Calculated properties

α-cristobalite SiO₂ (101) bearing 2.4 Me3SiO groups/nm² and 2.4 OH/nm², reaction O-H* + WF6 → O-WF5* + HF (first ligand exchange), 1.63 nm² cell
functional: HSE06-D3(BJ)//r2SCAN+rVV10 with a ωB97M-V cluster correction
remark: r2SCAN+rVV10 missed its lab check on barriers
E_act (adsorbed reactants → TS): 1.11 eV
transition state energy E_TS referenced to the non-interacting reactants: 0.75 eV
backward activation energy from the adsorbed product complex: 1.17 eV
largest energy rise from any state to any later state along the reaction coordinate, including product desorption: 1.11 eV